Calculations on the (Mg<sub>Hf</sub>–Cu<sub>i</sub>) defect complex in monoclinic HfO<sub>2</sub> (charge 0, spin 1/2, about C1 symmetry, nucleus: O with 1 Cu at 1.93 Å and 3 Hf at 2.12 to 2.19 Å, 1.93 Å from the atom with the most spin) with PBEsol on HSE06 geometries yield an isotropic ¹⁷O hyperfine coupling a of -25.0 MHz, an axial ¹⁷O hyperfine coupling b (A∥ = a + 2b) of -16.9 MHz, a quadrupole coupling eQVzz/h of ¹⁷O of -3.11 MHz and a net spin on the atom (in its Voronoi cell) of 0.099 electrons.